Calculated properties

evGW0@r2SCAN gives BaB2SiS6 (space group P1) a theoretical smallest direct gap of 4.463 eV.
PET-OMat-S (machine-learned potential) predicts that Ta2Nb2CN (space group P3m1) (-2% biaxial strain in the (11-20) plane) (remark: without LO-TO splitting) has a highest zone-center phonon frequency of 659 cm-1.
SCAN+rVV10 gives GaAlS3 (gallium aluminum sulfide) (space group Cc) a volume of 21 Å³/atom.
r2SCAN+D3(BJ) predicts that SbAsTe2Se (space group Cm) has a volume of 30 Å³/atom.